Computed values

## monoclinic diarsenic triselenide (As2Se3) [#12], 2D form, 1 layer
HSE06@PBE results
theoretical band gap: 1.30 eV
measured: bulk As2Se3 (amorphous): optical gap = 1.77 eV

## Nb3Se5S [Cm]
PBE+D3(BJ) results
mean distance from Se to its 3 nearest neighbours: 2.596 Å
mean distance from S to its 3 nearest neighbours: 2.457 Å

## monoclinic YCI [#12], 2D form, 1 layer
PBE+D3(BJ) results
work function: 4.36 eV

## (001)-oriented orthorhombic Ta2NbSi6 surface [#21], 6.6 Å film
DFT (PBE) results
work function: 4.34 eV

## (11-20)-oriented rhombohedral ZnInAlO4 surface [#160], 8.2 Å film
DFT (PBEsol) results
electron affinity: 4.38 eV

## monoclinic hafnium titanate (HfTiO4) [#11], neutral H_i, 24-atom cell, from the pure elements
SevenNet-l3i5 (machine-learned potential) results
remark: doubtful: it relaxed to a cell whose proportions differ from the given one's by over 8%
formation energy: 0.81 eV

## (11-20)-oriented trigonal InGaAlAs3 surface [#156], 8.3 Å film
rVV10 results
remark: doubtful: it includes the strain energy of another functional's geometry
surface energy: 0.67 J/m²

## (110)-oriented L10 CoPt surface, 7.6 Å film
rVV10 results
work function: 5.33 eV

## monoclinic Ga4Al2As3NP2 [#5]
DFT (PBE) results
theoretical band gap: 0.48 eV

## cubic platinum (Pt) [#225], (001) slab, 7.9 Å film
DFT (PBE) results
work function: 5.67 eV
measured: Pt (Fm-3m): work function = 5.32 eV (effective work function)

## trigonal ScAl2N3 [#164], neutral Vac_N (next to 1 Al and 4 Sc), 36-atom cell
DFT (PBE) results
mean outward shift of the defect site's first shell of neighbours: 0.008 Å
largest shift of a host atom: 0.107 Å

## face-centered cubic metallic silver
DFT (PBE) results
mean Fermi velocity: 14.36 10⁵ m/s

## (0001)-oriented 2H-gold surface, 4.8 Å film
PET-OMat-S (machine-learned potential) results
surface energy: 0.62 J/m²
measured: Au (Fm-3m): mean surface energy = 1.39 J/m² (at melting point)

## orthorhombic bismuth orthophosphate (BiPO4) [#63], (100) slab, 10.5 Å film
HSE06@PBE results
electron affinity: 3.73 eV

## rhombohedral InAl2GaO6 [#146]
PW91 results
volume: 10.0 Å³ per atom

## (001)-oriented orthorhombic PtPb4 surface [#68], 13.4 Å film
optB88-vdW results
density of states within about 0.2 eV of the Fermi level: 0.556 states/eV per atom

## (110)-oriented tetragonal ScAlN2 surface [#123], 4.3 Å film
DFT (PBEsol) results
electron affinity: 2.45 eV

## tetragonal hafnium zirconate (HfZrO4) [#88], neutral Vac_Hf, 24-atom cell
DFT (PBEsol) results
remark: doubtful
largest spin moment on one atom: 0.600 μB

## (0001)-oriented α-gallium sesquioxide surface, 6.8 Å film
PBEsol+D3(BJ) results
ionization energy: 7.29 eV

## (111)-oriented Cu3Au-type MnZn3 surface, 4.4 Å film
DFT (PBEsol) results
remark: not the ground state; doubtful
spin polarisation near the Fermi level: -52.10 %

## GaSe, sheet
DFT (PBEsol) results
ionization energy: 5.88 eV

## NaSrIn3P4 [P-43m], neutral P-on-In antisite, 36-atom cell, from the pure elements
SevenNet-0+D3(BJ) (machine-learned potential) results
formation energy: 0.78 eV

## tetragonal InGaAl2N4 [#82], neutral In_Ga, 40-atom cell, from the pure elements
PBE+D3(BJ) results
remark: doubtful: it includes the strain energy of another functional's geometry
formation energy: 1.37 eV

## rock salt europous oxide, neutral Vac_O, 32-atom cell
DFT (PBEsol) results
remark: doubtful
density of states within about 0.4 eV of the Fermi level: 0.926 states/eV per atom
spin polarisation near the Fermi level: 73.21 %